DFT results

Formula & Space group & Case & Theory & Remark & Result \\
\hline
V4MoIr5 & P4/mmm & (110) surface, 7.7 Å film & PBEsol & - & density of electronic states g(E) within roughly 0.2 eV on either side of the Fermi level 1.187 states/eV per atom \\
Fe₅WSi₄ & - & (110)-oriented slab, ca. 8 Å thick, in the ordered crystal's own setting, outermost Fe sites occupied by Cr & PBEsol & doubtful & vacuum work function 4.7 eV \\
In2PSb & I-42d & (110) surface, 4.4 Å film & r2SCAN & - & theoretical energy band gap 1.7 eV \\
VNbO4 & I-4m2 & Sn substituting for Nb, 20% Sn & r2SCAN & - & density of electronic states g(E) within roughly 0.4 eV on either side of the Fermi level 0.321 states/eV per atom; spin polarization ratio near the Fermi energy 98.10 %; total magnetization of the cell 9 μ_B; largest atomic spin magnetic moment 1.624 μ_B \\
CaMgIn(1 0 0) surface & P4/nmm, #129 & thickness t = 4.4 Å & LDA & doubtful: it includes the strain energy of another functional's geometry & E_surf 0.8 J/m2 \\
strontium tungsten oxide & C2/c, #15 & Cd substitutional on W, 1 out of 4 & vdW-DF-cx & - & total magnetization of the cell 4 μ_B; largest atomic spin magnetic moment 0.826 μ_B \\
Ba₂PtSi(0 1 0) surface & Amm2, #38 & thickness t = 10.1 Å & PBEsol & - & vacuum work function 2.6 eV \\
TiHf₅NbC₇ & Cm, #8 & neutral C monovacancy (site 5 of 7), 42 atoms/cell & HSE03 & - & density of electronic states g(E) within roughly 0.4 eV on either side of the Fermi level 0.175 states/eV per atom \\
YCoSi & P4/nmm, #129 & Hf substitutional on Y, 1 out of 8 & LDA & doubtful: it includes the strain energy of another functional's geometry & substitutional energy 0.2 eV \\
Ta₂Al(1 0 1) surface & I4/mcm, #140 & thickness t = 13.9 Å & r²SCAN+SOC & - & E_surf 2.6 J/m2 \\
Sc3As2S & - & (010) film, about 8 Å thick, with Ga for the outermost Sc & HSE06 & doubtful & vacuum work function 5.0 eV \\
La₈Ag₂Al(0 1 0) surface & C2/m, #12 & thickness t = 7.7 Å & r2SCAN & doubtful: the cells may differ in a second way, such as a distortion that only some of them made, so their differences needn't come from the stated change & density of electronic states g(E) within roughly 0.2 eV on either side of the Fermi level 1.303 states/eV per atom \\